Computed values

[PBEsol] MnCdSeTe (Cm), biaxially strained by -0.5% in the (001) plane: average volume per atom = 29.0 A^3/atom